## Ta5MoIr6 (space group Cm), close pair
r2SCAN results
remark: doubtful: the reference from which the result counts may be unsound
pairwise interaction energy ΔE_int (positive = repulsive): 0.116 eV

## B4As3P (space group P63mc)
HSE06 results
ρ: 4.767 g cm⁻³
mean NN distance: 1.997 Å
cell parameter a: 6.623 Å
unit-cell edge length c: 5.484 Å
average distance from P to its 4 nearest neighbors: 1.970 Å
average distance from As to its 4 nearest neighbors: 2.061 Å

## IrCo3Ni (space group Cm)
HSEsol results
volume: 12.2 A^3/atom

## AuAl8 (space group I4/mmm), (110)-oriented surface, 12.0 Å film
EAM (force field) results
surface energy σ: 0.88 J/m²